First-principles data

r²SCAN run on CuMnS2 (Cm, No. 8) finished: states at the Fermi level = 0.31 per eV per atom
r2SCAN+rVV10 run on Hg2In2ClF (Pmc21) finished: states at the Fermi level = 0.077 per eV per atom
r²SCAN run on Ni2RuS4 (Imma) finished: states at the Fermi level = 0.53 per eV per atom
r²SCAN run on FeAl2 (Cmcm) finished: states at the Fermi level = 0.22 per eV per atom
r²SCAN run on Pt3AgGa2 (P4/mmm, No. 123) finished: states at the Fermi level = 0.32 per eV per atom
r2SCAN+rVV10 run on BaAuP (Cmcm) finished: states at the Fermi level = 0.009 per eV per atom
r2SCAN+rVV10 run on Ba2Au4SnBi3 (P-4m2, No. 115) finished: states at the Fermi level = 0.31 per eV per atom
r²SCAN run on LaRh3Sb (Imma, No. 74) finished: states at the Fermi level = 0.46 per eV per atom
r²SCAN run on TiNbMoCo (F-43m, No. 216) finished: states at the Fermi level = 0.42 per eV per atom
r²SCAN run on La2Pt2GeAs (P-6m2, No. 187) finished: states at the Fermi level = 0.48 per eV per atom
r²SCAN run on Sr6PtAu3 (P21/c, No. 14) finished: states at the Fermi level = 0.52 per eV per atom
r²SCAN run on Ni3Al5 (C2/c, No. 15) finished: states at the Fermi level = 0.22 per eV per atom
r²SCAN run on Ca2Pt2Ga3Sn (Cm, No. 8) finished: states at the Fermi level = 0.33 per eV per atom
r²SCAN run on NbV2Pd8 (C2/m, No. 12) finished: states at the Fermi level = 0.75 per eV per atom
r²SCAN run on Hf3TiRu4 (Pmmm, No. 47) finished: states at the Fermi level = 0.20 per eV per atom
r²SCAN run on TiVSi2As2 (P4mm, No. 99) finished: states at the Fermi level = 0.38 per eV per atom
r²SCAN run on AgMn2S4 (Fd-3m, No. 227) finished: states at the Fermi level = 0.37 per eV per atom
r²SCAN run on Y4MgRu3 (P4/mmm) finished: states at the Fermi level = 0.52 per eV per atom
r²SCAN run on Ni8Al2P (Immm, No. 71) finished: states at the Fermi level = 0.53 per eV per atom
r²SCAN run on MgZr5P6 (C2/m, No. 12) finished: states at the Fermi level = 0.34 per eV per atom
r²SCAN run on Ir4Zn2InSn (P4/mmm, No. 123) finished: states at the Fermi level = 0.16 per eV per atom
r²SCAN run on Ag5Ga2Sn2 (P-1, No. 2) finished: states at the Fermi level = 0.28 per eV per atom
r²SCAN run on CrMn5Co2 (I4/mmm, No. 139) finished: states at the Fermi level = 0.38 per eV per atom
r²SCAN run on Ag3Al4 (Imm2, No. 44) finished: states at the Fermi level = 0.35 per eV per atom
r²SCAN run on HfNb2 (I4/mmm, No. 139) finished: states at the Fermi level = 1.33 per eV per atom
r2SCAN+rVV10 run on Ti2Te3 (R-3, No. 148) finished: states at the Fermi level = 0.49 per eV per atom
r²SCAN run on Ni3B (P21/m) finished: states at the Fermi level = 0.55 per eV per atom
r²SCAN run on Y6SiP2Se3 (C2/m, No. 12) finished: states at the Fermi level = 0.30 per eV per atom
r²SCAN run on SrMg6In6 (Immm) finished: states at the Fermi level = 0.30 per eV per atom
r²SCAN run on Pr3Ni13B2 (P6/mmm, No. 191) finished: states at the Fermi level = 0.52 per eV per atom
r²SCAN run on Zr4CoSi (I422) finished: states at the Fermi level = 0.68 per eV per atom
r²SCAN run on AgZn6Ga12 (R-3) finished: states at the Fermi level = 0.28 per eV per atom